Simulation summary

Calculations on Y3RuPt2InSn2 (Amm2) with DFT (r2SCAN) yield a K_0 of 114 GPa. With r2SCAN shifted to the HSE06 gap, we obtain for LaAu5S4 (P-1) a n(0) of 2.96, an electronic contribution to the dielectric constant of 8.73, an index of refraction at 589 nm of 3.59, a long-wavelength refractive-index anisotropy of 0.169, a birefringence value (Δn) at λ = 589 nm of 0.757 and a threshold energy for direct absorption of 1 per micrometer of 1.78 eV. With DFT (r2SCAN), we obtain for the 193Ir Mössbauer spectrum of Ba7CaIr2O12 (R32) an Ir Mössbauer shift δ (w.r.t. Ir metal) of -1.03 mm/s. Calculations on TlAgTcCl6 (P-31c) with r2SCAN+rVV10 yield a Tl 6s orbital occupancy per atom of 1.9, an occupied Tl 6s band center relative to the valence band maximum of -3.40 eV, a Tl 6p orbital occupancy per atom of 0.7, an Ag 4d orbital occupancy per atom of 9.9, an occupied Ag 4d band center relative to the valence band maximum of -1.61 eV and a Tc 4d orbital occupancy per atom of 5.1. With DFT (r2SCAN), we obtain for Li4CrHf3S8 (R-3m) a magnetic moment of 0.23 μ_B/atom. Calculations on MnFeGe (Pnma) with DFT (r2SCAN) yield a rigidity modulus of 47.5 GPa, a Young's modulus (Y) of 125 GPa, a negative ratio of transverse to axial strain of 0.31, a crystal density of 7.85 g/cm^3, an incompressibility K of 106 GPa and a universal anisotropy of 2.3. Calculations on Pt4CuZnAl2 (R-3m) with DFT (r2SCAN) yield a 400–700 nm absorption cross section per volume of a sphere in water in the small-particle limit of 26 μm²/μm³ and a 700–1350 nm absorption cross section per volume of a sphere in water in the small-particle limit of 4.7 μm²/μm³. With DFT (r2SCAN), we obtain for Lu5Co4Ge10 (P4/mbm) a Ge 4s orbital occupancy per atom of 1.3, a normalized first moment of the occupied Ge 4s projected density of states about E_F of -8.90 eV, a Ge 4p orbital occupancy per atom of 2.8 and a normalized first moment of the occupied Ge 4p projected density of states about E_F of -3.45 eV. With DFT (r2SCAN), we obtain for wurtzite BeS a mean Bader effective charge Q_B of Be of 1.67 e and a mean Bader effective charge Q_B of S of -1.67 e. With DFT (r2SCAN), we obtain for LaCu2SbAs (P4/nmm) an interband contribution to ε_2 at 3 eV of 15 and an interband contribution to ε_2 at 5 eV of 7.4. Calculations on Ba2CdPoO6 (Fm-3m) with DFT (r2SCAN) yield an EFG V_zz (Ba) of 0.00 ×10²¹ V/m², an EFG V_zz (Cd) of 0.00 ×10²¹ V/m², an EFG V_zz (Po) of 0.00 ×10²¹ V/m², an EFG V_zz (O) of 12.6 ×10²¹ V/m², a quadrupole asymmetry parameter for oxygen of 0.00 and a magnitude of C_Q(O) of 7.80 MHz. With DFT (r2SCAN), we obtain for Cs4Ag3CaF12 (Im-3m) an EFG V_zz (Cs) of 1.82 ×10²¹ V/m², a quadrupole asymmetry parameter for cesium of 0.23, a magnitude of C_Q(Cs) of 0.151 MHz, a highest nuclear quadrupole resonance frequency of cesium of 0.032 MHz, an EFG V_zz (Ag) of -10.0 ×10²¹ V/m² and a quadrupole asymmetry parameter for silver of 0.02. With DFT (r2SCAN), we obtain for SrPt4Sn12 (Im-3) a Sr-4d N(E_F) per eV per Sr atom of 0.29, a Pt-5d N(E_F) per eV per Pt atom of 0.13, a Sn-5s N(E_F) per eV per Sn atom of 0.042 and a Sn-5p N(E_F) per eV per Sn atom of 0.49. With DFT (r2SCAN), we obtain for Ti2NbP2 (P4/mbm) a mean Bader effective charge Q_B of Ti of 1.31 e, a mean Bader effective charge Q_B of Nb of 0.52 e and a mean Bader effective charge Q_B of P of -1.58 e. With DFT (r2SCAN), we obtain for Ag2ZrIn (Fm-3m) a V/N of 19.3 Å^3/atom. Calculations on CoZn2 (Cmcm) with DFT (r2SCAN) yield an EFG V_zz (Co) of 4.79 ×10²¹ V/m², a quadrupole asymmetry parameter for cobalt of 0.08, a magnitude of C_Q(Co) of 48.6 MHz and a highest nuclear quadrupole resonance frequency of cobalt of 10.4 MHz. Calculations on NiIrSn4 (P4/mmm) with DFT (r2SCAN) yield an interband contribution to ε_2 at 0.5 eV of 44, an interband contribution to ε_2 at 0.75 eV of 30, an interband contribution to ε_2 at 1 eV of 25, an interband contribution to ε_2 at 1.25 eV of 25, an interband contribution to ε_2 at 1.5 eV of 20 and an interband contribution to ε_2 at 2 eV of 19. Calculations on Cu4Au2Al (Cmmm) with DFT (r2SCAN) yield a Cu-3d N(E_F) per eV per Cu atom of 0.12, an Au-5d N(E_F) per eV per Au atom of 0.12 and an Al-3p N(E_F) per eV per Al atom of 0.63. Calculations on Ag2InSn2 (P-1) with DFT (r2SCAN) yield a mean Bader effective charge Q_B of Ag of -0.25 e, a mean Bader effective charge Q_B of In of 0.36 e and a mean Bader effective charge Q_B of Sn of 0.07 e. Calculations on CaIrAl5 (P4/mmm) with DFT (r2SCAN) yield a Ca-3d N(E_F) per eV per Ca atom of 0.33, an Ir-5d N(E_F) per eV per Ir atom of 0.26 and an Al-3p N(E_F) per eV per Al atom of 0.23. With r2SCAN+rVV10, we obtain for Zn2GaTe4 (I-42m) a worst-axis resistivity scaling figure of merit ρ_0 × λ of 25.6 ×10⁻¹⁶ Ω m². With r2SCAN+rVV10, we obtain for SrAgBi (P6_3/mmc) an EFG V_zz (Sr) of 0.43 ×10²¹ V/m², a quadrupole asymmetry parameter for strontium of 0.00, a magnitude of C_Q(Sr) of 3.16 MHz, a highest nuclear quadrupole resonance frequency of strontium of 0.527 MHz, an EFG V_zz (Ag) of 13.6 ×10²¹ V/m² and a quadrupole asymmetry parameter for silver of 0.00. With DFT (r2SCAN), we obtain for BaNi2Sn2 (C2/m) a V/N of 23.3 Å^3/atom. Calculations on Rb2GaPu3O12 (C2/m) with r2SCAN+U yield a ΔH_f of -2.36 eV per atom. Calculations on LaMgRh2Ga2 (P-3m1) with DFT (r2SCAN) yield a real permittivity ε′ at 633 nm of -5.6 and an ε″(633 nm) of 16. Calculations on YScRh2 (Fm-3m) with DFT (r2SCAN) yield a mean Bader effective charge Q_B of Y of 1.61 e, a mean Bader effective charge Q_B of Sc of 1.57 e and a mean Bader effective charge Q_B of Rh of -1.59 e. With r2SCAN+U, we obtain for Na2Ni3(PO4)2(OH)2 (C2/m) a magnitude of C_Q(H) of 0.246 MHz, a highest nuclear quadrupole resonance frequency of hydrogen of 0.186 MHz, an EFG V_zz (P) of -1.62 ×10²¹ V/m² and a quadrupole asymmetry parameter for phosphorus of 0.03. With DFT (r2SCAN), we obtain for La5Co (C2/m) a magnetic moment of 0.00 μ_B/atom. With DFT (r2SCAN), we obtain for YNiZn2 (Cmcm) a first-neighbor distance r(Ni–Zn) of 2.40 Å and a first-neighbor distance r(Y–Ni) of 2.94 Å. With DFT (r2SCAN), we obtain for LaGd2Mg3CdIn2 (Amm2) a Gd 4f orbital occupancy per atom of 7.0, a normalized first moment of the occupied Gd 4f projected density of states about E_F of -5.68 eV, a Cd 4d orbital occupancy per atom of 9.9, a normalized first moment of the occupied Cd 4d projected density of states about E_F of -8.90 eV, an In 5s orbital occupancy per atom of 1.3 and a normalized first moment of the occupied In 5s projected density of states about E_F of -5.41 eV. Calculations on K2Mn3(SO4)3(OH)2·2H2O (Cmc21) with r2SCAN+U shifted to the HSE06 gap yield a threshold energy for direct absorption of 1 per micrometer of 6.24 eV, a theoretical blueshift of the absorption onset from the bandgap of 1.15 eV, a threshold energy for direct absorption of 10 per micrometer of 8.05 eV, a coefficient of direct absorption for 589 nm light of 0.00 per μm and an ideal solar cell efficiency for a 0.5 μm thick absorber with direct absorption only of 0.0 %. With DFT (r2SCAN), we obtain for BaFe2N2 (Ibam) a first-neighbor distance r(Fe–N) of 1.85 Å and a first-neighbor distance r(Ba–N) of 2.97 Å.